Simulation summary

[ωB97M-V//PBE0-D3(BJ)] gas-phase reaction W(PF3)5 → W(PF3)4 + PF3 (remark: this method missed its lab check): Gibbs energy of reaction at 700 K and 1 bar = 62 kJ/mol
[ωB97M-V//PBE0-D3(BJ)] the gas-phase reaction Ag(hfac)(CNMe) → Ag(hfac) + CNMe, CNMe: methyl isocyanide, hfac: hexafluoroacetylacetonato (remark: not checked against measurements): Gibbs energy of reaction at 700 K and 1 bar = 31 kJ/mol